DFT results

NaMo6Cl13 (space group P-1), (01-1) surface, ending in Na (out of NaCl) over Cl (out of NaCl) and Cl, from the bulk band edges; r²SCAN+U+rVV10; electron affinity χ 3.7 eV
B2 Cr1 Ga1 O6(01-12) surface (space group R-3), outermost layer a half-occupied layer of O, subsurface a half-occupied layer of B2O2, a half-occupied layer of O and GaCr, from the bulk band edges; r²SCAN+U; electron affinity χ 4.6 eV
F7 Rh1 Sr2(1 0 2) surface (space group P21/c), outermost layer F, subsurface 4 F and SrRh, from the bulk band edges; HSE06; electron affinity χ 3.7 eV
O3 Se1 Sr1(0 1 0) surface (space group Pnma), outermost layer O, subsurface SrSeO, from the bulk band edges; r2SCAN; electron affinity χ 2.3 eV
Cu2 La1 O4(2 1 1) surface (space group I41/a), outermost layer O, subsurface LaO, from the bulk band edges; r2SCAN; electron affinity χ 4.4 eV
Ba2 Ge1 S4(0 1 0) surface (space group Pnma), outermost layer S, subsurface Ba2GeS2, from the bulk band edges; HSE06; electron affinity χ 2.9 eV
O13 Sr2 Ti6(0 0 1) surface (space group C2/m), outermost layer O, subsurface Ti (out of SrTi) and O, from the bulk band edges; HSE06; electron affinity χ 1.9 eV
Ge3 S2 Se1(0 0 1) surface (space group P21/m), outermost layer S, subsurface Ge, from the bulk band edges; r²SCAN+rVV10; electron affinity χ 4.4 eV
Mo2 O4 Zn1(1 1 1) surface (space group Fd-3m), outermost layer a half-occupied layer of Mo, subsurface Zn, from the bulk band edges; HSE06; electron affinity χ 1.2 eV
Cd1 Mg1 Se4 Zn2(1 0 2) surface (space group I-42m), outermost layer Cd1 Mg1 Se4 Zn2, subsurface Cd1 Mg1 Se4 Zn2, from the bulk band edges; HSE06; electron affinity χ 3.9 eV
Ag1 K1 Se1(1 0 0) surface (space group P4/nmm), outermost layer a half-occupied layer of Ag1 K1 Se1, subsurface Ag1 K1 Se1, from the bulk band edges; HSE06; electron affinity χ 3.0 eV
AlVO4 (space group I-4), (112) surface, ending in half a plane of O over AlV, from the bulk band edges; r2SCAN; electron affinity χ 5.1 eV